hexagonal CrHfB4(11-24) in P6/mmm, no. 191
functional: DFT (r2SCAN)
surface energy: 2.73 J/m²

orthorhombic LaInO3 in Pnma
functional: Boltzmann equation in r²SCAN
relative coherence contribution to the lattice thermal conductivity at room temperature (BTE, r2SCAN): 12.19 %
lattice thermal conductivity anisotropy ratio κ_max/κ_min at room temperature (BTE, r2SCAN): 1.02
lattice contribution to the thermal conductivity along the least conducting axis at room temperature, calculated by solving the BTE with the r²SCAN functional: 3.90 W/(m·K)
mean relative phonon linewidth at room temperature (r2SCAN): 3.3 %
Tr(κL)/3 at room temperature from DFT (r2SCAN) and the Boltzmann transport equation: 3.94 W/(m·K)